Computed values

IrInO4 [P21/c], (001) surface, 10.5 Å film; r2SCAN+SOC (remark: doubtful: the smearing may have much effect on the result); work function φ: 5.82 eV